Calculations on TaO (space group Pm-3m) with HISS yield a theoretical energy band gap of 0.00 eV.

Calculations on a (010)-cut slab of BeZnTe2 (about 8 Å thick ({11-20} on the underlying hexagonal axes), with Se for the outermost Te) with HISS yield a theoretical energy band gap of 3.50 eV.

Calculations on a (001)-cut slab of Sc6Ag5Sn (about 7 Å thick ({110} on the underlying cubic axes)) with HSE06 hybrid DFT yield a theoretical energy band gap of 0.00 eV.

Calculations on the (001) surface of YFeF6 (space group Fm-3m) (8.2 Å film) with HISS yield a theoretical energy band gap of 6.14 eV.

With HISS, we obtain for the (0001) surface of Rh2Al3 (space group P-3m1) (10.2 Å film) a theoretical energy band gap of 0.00 eV.

Calculations on a (010)-cut slab of CoPt3Ni3 (about 7 Å thick (on the ordered crystal's own axes), with Au for the outermost Pt) with HSEsol yield a theoretical energy band gap of 0.00 eV.

With PBEsol+DMFT, we obtain for the (100) surface of WCo3 (space group I4/mmm) (3.6 Å film) a theoretical energy band gap of 0.00 eV.

Calculations on the (11-20) surface of YAgS2 (space group P3m1) (4.0 Å film) with DFT (PBEsol) yield a theoretical energy band gap of 2.20 eV.

With HSE06 hybrid DFT, we obtain for LaScPt2Zn (space group I-4m2) a theoretical energy band gap of 0.00 eV.

With PBEsol+DMFT, we obtain for an YFe6Si6(10-11) slab (space group P6/mmm) (7.4 Å film) a theoretical energy band gap of 0.00 eV.

With HSEsol, we obtain for a Mg4PdAu2(0001) slab (space group R-3m) (7.3 Å film) a theoretical energy band gap of 0.00 eV.

With HISS, we obtain for the (11-20) surface of CsRbZn2P2 (space group P-3m1) (10.2 Å film) a theoretical energy band gap of 2.07 eV.

Calculations on a PbTe(11-20) slab (space group P6_3/mmc) (13.5 Å film) with r2SCAN meta-GGA yield a theoretical energy band gap of 0.81 eV. When bulk PbTe (rock-salt, Fm-3m) is measured, the band gap is 0.3 eV.

With r2SCAN meta-GGA, we obtain for PdGeBi (space group C2/m) a theoretical energy band gap of 0.00 eV.

With HSE06 hybrid DFT, we obtain for a MoPt3(100) slab (space group I4/mmm) (5.8 Å film) a theoretical energy band gap of 0.00 eV.

With PBEsol+DMFT, we obtain for Fe5Si (space group P-3m1) a theoretical energy band gap of 0.00 eV.

Calculations on Sb2SSeTe (space group P2_1/m) with r²SCAN+D4 yield a theoretical energy band gap of 0.31 eV.

With HSE06 hybrid DFT, we obtain for an ordered Sn0.4Ge0.6Se0.4Te0.6(11-20) slab (space group R3m) (8.3 Å film) a theoretical energy band gap of 1.08 eV.

With TM, we obtain for AuIn2SnBi (space group P3m1) a theoretical energy band gap of 0.00 eV.

Calculations on Rb2LiCrBr6 (space group P-3m1) with HISS yield a theoretical energy band gap of 3.53 eV.

Calculations on the (100) surface of BaAgSi (space group Immm) (4.5 Å film) with r2SCAN meta-GGA yield a theoretical energy band gap of 0.00 eV.

Calculations on PbSe2 (space group I4/mcm) with HISS+SOC yield a theoretical energy band gap of 0.17 eV.

With r2SCAN meta-GGA, we obtain for a β-PbO2(001) slab (space group P4_2/mnm) (3.4 Å film) a theoretical energy band gap of 1.51 eV. Experimentally, bulk PbO2 (β, P42/mnm) has an optical gap of 1.7 eV.

Calculations on CsBeF3 (space group P212121) with r²SCAN-L yield a theoretical energy band gap of 7.10 eV.

With r²SCAN+SOC, we obtain for the (110) surface of Zr2TiAl (space group Fm-3m) (4.8 Å film) a theoretical energy band gap of 0.00 eV.

With N12-SX, we obtain for the (11-20) surface of CdAl4As4Se (space group R3m) (4.0 Å film) a theoretical energy band gap of 2.81 eV.

With HSE06 hybrid DFT, we obtain for a Pd3Te2(010) slab (space group Ibam) (10.9 Å film) a theoretical energy band gap of 0.00 eV.

With BLYP, we obtain for LaFeCN (space group P4/nmm) a theoretical energy band gap of 0.00 eV.

With M08-SO, we obtain for YTaO4 (space group I4_1/amd) a theoretical energy band gap of 8.46 eV. When YTaO4 (phase not stated) is measured, the optical gap is 5.0 eV (luminescence excitation spectrum).

With HSE06 hybrid DFT, we obtain for a RuIr5Ga4(110) slab (space group P4/mmm) (8.0 Å film) a theoretical energy band gap of 0.00 eV.

Calculations on LaAu4 (space group I4/mmm) with DFT (PBEsol) yield a theoretical energy band gap of 0.00 eV.

Calculations on the (11-20) surface of RbCdIrCl6 (space group P312) (13.0 Å film) with r²SCAN+rVV10 yield a theoretical energy band gap of 1.32 eV.